Computed values

Compound  System  Functional  Remark  Result
hydroxylated rutile SnO2(110) surface, terminal OH density 4.7 nm⁻² and bridging OH density 4.7 nm⁻²  reaction O-H* + HfCl4 → O-HfCl3* + HCl, 1.29 nm² cell  r²SCAN+rVV10  sensitive to the slab's thickness  newly formed Hf-O bond length in the product 1.89 Å
4H-SiC(0001), with one OH on each top Si atom  reaction O-H* + Hf(MeCp)2Me(OMe) → O-Hf(MeCp)2Me* + MeOH (Hf(MeCp)2Me(OMe) = methoxo(methyl)bis(methylcyclopentadienyl)hafnium), 0.98 nm² cell  r²SCAN+rVV10  on the hexagonally stacked one of this polytype's two terraces  newly formed Hf-O bond length in the product 2.12 Å
bare amorphous Al2O3 surface  reaction Hf(OtBu)4 → Hf(OtBu)3* + OtBu* (Hf(OtBu)4 = tetrakis(tert-butoxo)hafnium), 1.11 nm² cell  r²SCAN+rVV10  one patch of a glass that a learned potential made  newly formed Hf-O bond length in the product 2.05 Å; newly formed O-Al bond length in the product 1.91 Å